Simulation summary

SrPt5Si3 (Cmcm)
functional: r²SCAN
unscreened plasma frequency: 3.30 eV
Fermi-surface rms average of vF: 4.66 ×10⁵ m/s
ρ0λ product: 22.8 ×10⁻¹⁶ Ω m²
min. plasma freq.: 2.56 eV
Drude plasma energy (maximum over directions): 3.88 eV
product of resistivity and electron mean free path along the most favourable axis: 17.7 ×10⁻¹⁶ Ω m²

Sr2CuO2IBr (I4mm)
functional: r2SCAN+rVV10 shifted to the HSE06 gap
static index of refraction (electronic only): 2.11
ion-clamped dielectric constant: 4.47
589 nm refractive index: 2.32
long-wavelength birefringence: 0.247
birefringence at a wavelength of 589 nm: 0.480
direct absorption onset at α = 1 μm⁻¹: 2.57 eV

LiPbPO4 (Pna2_1)
functional: r²SCAN
lead 6s occupation number per atom: 1.9
centroid of the occupied Pb 6s PDOS (E_VBM = 0): -5.09 eV
lead 6p occupation number per atom: 0.9
centroid of the occupied Pb 6p PDOS (E_VBM = 0): -3.20 eV
phosphorus 3p occupation number per atom: 1.0
centroid of the occupied P 3p PDOS (E_VBM = 0): -4.96 eV

ErTmO2S (P3m1)
functional: r²SCAN
ab-plane effective electron mass: 0.62 m_e
effective mass of electrons along the crystallographic c axis: 0.81 m_e